| Formula | Symmetry | Case | Functional | Remark | Result |
|---|---|---|---|---|---|
| Ti-substituted wurtzite Al0.67Sc0.33N (cation-site fraction 12.5%) with compensating cation vacancies (cation-site fraction 4.17%) | - | relaxed lattice parameters and positions (zero stress), one Al24Sc16Ti6N48 SQS, no configurational averaging | r2SCAN+rVV10 | - | theoretical density 3.475 g/cm^3; ω_eff,⊥ of the polar phonons (⊥ c) 600 cm^-1; effective polar phonon frequency (∥ c) 392 cm^-1 |
| HfO2 with the monoclinic P21/c structure and 6.25% cationic substitution by Ce | - | epitaxial constraint: polar phase (111), biaxial strain 0%, orientation of lowest energy for this phase, 1 SQS, Hf30Ce2O64 | r2SCAN+rVV10 | the monoclinic phase is strongly distorted | theoretical density 9.783 g/cm^3; ω_eff of the polar phonons 229 cm^-1 |
| monoclinic (P21/c) ZrO2 with Be on 3.12% of the cation sites and compensating vacancies on 1.56% of the O sites | - | clamped to the polar phase's (111) plane at 0% biaxial strain, in its own lowest orientation, one quasi-random Zr31BeO63 cell | r2SCAN+rVV10 | the monoclinic phase is strongly distorted | theoretical density 5.638 g/cm^3; ω_eff of the polar phonons 278 cm^-1 |
| monoclinic (P21/c) HfO2 where Sc occupies 12.5% of the cation sites and F occupies 6.25% of the anion sites | - | relaxed lattice parameters and positions (zero stress), one Hf28Sc4O60F4 SQS, no configurational averaging | r2SCAN+rVV10 | - | theoretical density 9.395 g/cm^3; ω_eff of the polar phonons 348 cm^-1 |
| wurtzite Al0.75Sc0.25N with Mg on 4.17% of the cation sites and Si on 4.17% of the cation sites | - | stress-free, one quasi-random Al32Sc12Si2Mg2N48 cell | r2SCAN+rVV10 | - | theoretical density 3.355 g/cm^3; ω_eff,⊥ of the polar phonons (⊥ c) 622 cm^-1; effective polar phonon frequency (∥ c) 512 cm^-1 |
| wurtzite AlN:Mg,Hf (12.5 cation% Mg, 12.5 cation% Hf, substituted as whole cation columns along c) | - | relaxed lattice, Al36Mg6Hf6N48 simulation cell | r2SCAN+rVV10 | - | theoretical density 4.455 g/cm^3; ω_eff,⊥ of the polar phonons (⊥ c) 637 cm^-1; effective polar phonon frequency (∥ c) 508 cm^-1 |
| tetragonal P42/nmc phase of ZrO2 with 3.12% of the O sublattice left vacant without charge compensation | - | Zr32O62 supercell in its lowest-energy orientation, clamped to the 0% biaxially strained (111) plane of the polar phase | r2SCAN+rVV10 | - | theoretical density 6.055 g/cm^3; ω_eff of the polar phonons 213 cm^-1 |
| polar orthorhombic (Pca21) HfO2 with Y on 12.5% of the cation sites and compensating vacancies on 3.12% of the O sites | - | (111) film at 0% biaxial strain, one quasi-random Hf28Y4O62 cell | r2SCAN+rVV10 | - | theoretical density 9.708 g/cm^3; ω_eff of the polar phonons 289 cm^-1 |
| N-doped monoclinic ZrO2 (P21/c) with N on 6.25% of anion sites and charge-compensating vacancies on 3.12% of O sites | - | relaxed lattice, Zr32O58N4 simulation cell | r2SCAN+rVV10 | - | theoretical density 5.737 g/cm^3; ω_eff of the polar phonons 353 cm^-1 |
| solid Al2(C8H5F3NO)2(OtBu)4 (C8H5F3NO has SMILES [O-]C(=Cc1ccccn1)C(F)(F)F) | - | molecular solid crystallizing in P21/c, primitive cell containing 4 formula units | rev-vdW-DF2 | - | density ρ 1.340 g/cm^3; unique-axis lattice constant 19.898 Å |
| ScAl | Pm-3m | randomly placed Sc vacancies, 6.1 per 100 lattice sites, or 12% of the Sc sites | GGA-PBEsol | - | calculated density 3.03 g/cm^3; volumetric strain with respect to the ideal crystal with an equal number of sites (error bar of at least 0.5 percentage points) -3.3 % |
| Pca2₁ HfO2 with 6.25% Sc on cation sites, compensated by vacancies on 1.56% of O sites | - | (001)-oriented film at -1% biaxial strain, single Hf30Sc2O63 special quasirandom structure | r2SCAN+rVV10 | - | theoretical density 10.244 g/cm^3; ω_eff of the polar phonons 321 cm^-1 |
| polar o-ZrO2 co-doped on the cation sublattice with Sc (6.25%) and V (6.25%) | - | relaxed lattice parameters and positions (zero stress), one Zr28Sc2V2O64 SQS, no configurational averaging | r2SCAN+rVV10 | - | theoretical density 5.777 g/cm^3; ω_eff of the polar phonons 269 cm^-1 |
| Cu | #225 | Ru randomly substituted for Cu, 2.9 defects per 100 lattice sites | GGA-PBEsol | - | calculated density 9.42 g/cm^3; volumetric strain with respect to the ideal crystal with an equal number of sites (error bar of at least 0.5 percentage points) 1.1 % |
| P21/c-phase Hf0.5Zr0.5O2 with 6.25% of cation sites Al, 3.12% of cation sites Si and 1.56% of O sites vacant to compensate charge | - | relaxed lattice parameters and positions (zero stress), one Zr15Hf14Al2SiO63 SQS, no configurational averaging | r2SCAN+rVV10 | - | theoretical density 7.484 g/cm^3; ω_eff of the polar phonons 349 cm^-1 |
| solid Ta(C5H15N2Si)2(C7H7)(NtBu) (C5H15N2Si has SMILES CN(C)[N-][Si](C)(C)C, C7H7 has SMILES [CH2-]c1ccccc1) | - | molecular solid crystallizing in P21/c, primitive cell containing 4 formula units | rev-vdW-DF2 | - | density ρ 1.431 g/cm^3; unique-axis lattice constant 10.303 Å |
| solid Zn(tmeda)(C3H9SiTe)2 (C3H9SiTe has SMILES C[Si](C)(C)[Te-]) | - | molecular solid, space group P21/c, 4 f.u. per primitive cell, ordered approximation to the disordered crystal | rev-vdW-DF2 | - | density ρ 1.684 g/cm^3; unique-axis lattice constant 14.655 Å |
| (Al, Ta) co-doped monoclinic HfO2 (P21/c) with 6.25% Al and 6.25% Ta on the cation sites | - | epitaxial constraint: polar phase (001), biaxial strain 0%, orientation of lowest energy for this phase, 1 SQS, Hf28Al2Ta2O64 | r2SCAN+rVV10 | - | theoretical density 9.931 g/cm^3; ω_eff of the polar phonons 340 cm^-1 |
| solid Al(C7H9N)Cl3 (C7H9N has SMILES Cc1cncc(C)c1) | - | P-1 molecular solid, 2 f.u. in each primitive cell, hypothetical packing borrowed from the analogous gallium compound | rev-vdW-DF2 | - | density ρ 1.498 g/cm^3; lowest zone-center optical phonon frequency 24 cm^-1 |
| Pca2₁ ZrO2 with 3.12% Ca on cation sites, compensated by vacancies on 1.56% of O sites | - | (111)-oriented film at -1% biaxial strain, single Zr31CaO63 special quasirandom structure | r2SCAN+rVV10 | - | theoretical density 5.968 g/cm^3; ω_eff of the polar phonons 308 cm^-1 |
| polar orthorhombic (Pca2_1) ZrO2, Ga on 6.25% of cation sites, Sc on 6.25% of cation sites, compensating O vacancies on 3.12% of O sites | - | relaxed lattice parameters and positions (zero stress), one Zr28Ga2Sc2O62 SQS, no configurational averaging | r2SCAN+rVV10 | the polar phase is strongly distorted | theoretical density 5.797 g/cm^3; ω_eff of the polar phonons 263 cm^-1 |
| wurtzite-structure ZnO with 25% of its cation sites occupied by Ca | - | (0001)-oriented film at -1% biaxial strain, single Zn36Ca12O48 special quasirandom structure | r2SCAN+rVV10 | - | theoretical density 4.898 g/cm^3; ω_eff,⊥ of the polar phonons (⊥ c) 399 cm^-1; effective polar phonon frequency (∥ c) 348 cm^-1 |
| wurtzite Ga0.75Sc0.25N with Gd on 2.08% of the cation sites | - | stress-free, one quasi-random Ga35Sc12GdN48 cell | r2SCAN+rVV10 | - | theoretical density 5.434 g/cm^3; ω_eff,⊥ of the polar phonons (⊥ c) 538 cm^-1; effective polar phonon frequency (∥ c) 472 cm^-1 |
| Pca2₁ HfO2 with 6.25% La on cation sites, compensated by vacancies on 1.56% of O sites | - | (111)-oriented film at +1% biaxial strain, single Hf30La2O63 special quasirandom structure | r2SCAN+rVV10 | - | theoretical density 10.082 g/cm^3; ω_eff of the polar phonons 285 cm^-1 |